Y₂Ni₂Pt₅Cu (space group P4/mbm) by r²SCAN => energy of formation -0.75 eV/atom
C₇H₁₀AgClN₂O₄ (space group P1̄) by r2SCAN+rVV10 => energy of formation -0.13 eV/atom
quadruple perovskite TmCu₃Mn₄O₁₂ (space group Im3̄) by r2SCAN+U => energy of formation -1.86 eV/atom
ordered MnFeNiGa₀.₅Al₀.₅ (space group P4̄m2) by r²SCAN => energy of formation -0.21 eV/atom